compound & symmetry & system & method & electron affinity [eV] \\
\hline
AlO$_3$Sc & - & slab model of the (010) surface, slab thickness of about 8 Å, surface indexed in the ordered cell & HISS+SOC & 1.34 \\
Al$_4$InPSb$_4$ & I$\bar{4}$, No. 82 & (100) facet, thickness t = 14.4 Å & hybrid DFT (HSE06) & 4.32 \\
As$_2$CaHgSr & Cmc2$_1$, No. 36 & (100) facet, thickness t = 8.7 Å & hybrid DFT (HSE06) & 3.22 \\
O$_2$Sn & - & indium dopant on a tin site in a sheet, 1 out of 12 & hybrid DFT (HSE06) & 8.61 \\